First-principles data

- Ba2PuRuO6 (barium plutonium ruthenium oxide) in Fm-3m: DFT (r2SCAN) heat of formation -2.70 eV atom⁻¹